1. clean (110) facet of Mo, reaction [C5H7O2]* + MoO2Cl2 → Cl* + [C5H7O2]MoO2Cl* at a full inhibitor layer of acetylacetone (enol) (bound by Hacac → C5H7O2* + ½ H2; 3.3 per nm²), 1.54 nm² cell: r²SCAN+rVV10 (remark: an unconfirmed saddle) reacting Mo-O distance at the transition state (shorter of two) 2.78 Å, reacting Mo-O distance at the transition state (longer of two) 3.12 Å, reacting Mo-Cl distance at the transition state (shorter of two) 2.44 Å, reacting Mo-Cl distance at the transition state (longer of two) 2.50 Å